Calculated properties

[HSE06 hybrid DFT] AgAu3Al4O8 (Imm2): calculated Eg (direct) = 1.801 eV
[HSE06 hybrid DFT] triclinic ordered Zn2.5Cd0.5BPO7 (P1): calculated Eg (direct) = 5.055 eV, harmonic mean of the directional hole effective masses = 1.980 mₑ
[HSE06+D3] triclinic C9H11ClN2O (P-1): calculated Eg (direct) = 3.872 eV
[DFT (PBEsol)] triclinic SbPS2Se2 (P1): calculated Eg (direct) = 1.024 eV
[v2-sregTM] rhombohedral potassium hexafluorophosphate (KPF6) (R-3): calculated Eg (direct) = 7.691 eV
[DD-r²SCANH] orthorhombic Pb2MgSe3 (Immm), +3% biaxial strain in the (001) plane, other dimensions held: calculated Eg (direct) = 1.772 eV
[DFT (PBEsol)] orthorhombic ordered AlP0.625As0.375 (Amm2), Amm2 order with 54% unlike pairs: calculated Eg (direct) = 1.324 eV
[GW (G0W0@PBE)] triclinic C4Cl4S3 (P-1), at 3 GPa: calculated Eg (direct) = 3.895 eV
[r2SCAN meta-GGA] triclinic C10H12P2O4 (P-1), at 1 GPa: calculated Eg (direct) = 3.794 eV
[revPBE0] monoclinic RbSc5Te4Se4 (Cm), +3.6% biaxial strain in the (001) plane: calculated Eg (direct) = 2.379 eV
[HSE06 hybrid DFT] rhombohedral SbSnPS6 (R3): calculated Eg (direct) = 1.292 eV
[HSE06 hybrid DFT] monoclinic ordered In0.4Ga0.6Sb (Cm): calculated Eg (direct) = 0.470 eV; vs experiment: In0.4Ga0.6Sb (alloy, F-43m): band gap = 0.4 eV (polycrystal, 300 K, electrical and optical)
[HSE06 hybrid DFT] cubic Tl2LiAlH6 (Fm-3m): calculated Eg (direct) = 2.403 eV, harmonic mean of the directional hole effective masses = 0.398 mₑ, median of the optical transition energies = 5.708 eV
[B1WC] monoclinic Na2LuScTe4 (P2/m): calculated Eg (direct) = 1.624 eV
[HSE06 hybrid DFT] tetragonal Ag4TiTe4 (I-42m): calculated Eg (direct) = 1.854 eV
[HSE06 hybrid DFT] monoclinic LaAuTe2 (Pc): calculated Eg (direct) = 2.256 eV